Calculated properties

r²SCAN predicts that O_i at the C54-TiSi₂(001)/TiN(111) CSL interface (N-terminated TiN) (one solute atom per 1.38 nm², matched at 7:19 surface cells, rotated by 4.2°, TiN strained by -3.1% and -3.6%, with a the shortest axis and c the longest) (remark: not checked against measurements; an idealized interface, with no sites tried inside the TiN; may depend strongly on the coverage; the fracture surfaces are metastable; the host has moments that may be an artifact; the conductor would break within itself first) has a free-surface segregation energy from an interstitial site in bulk TiSi₂ (negative if bound), solute on the TiN fracture surface of 0.74 eV.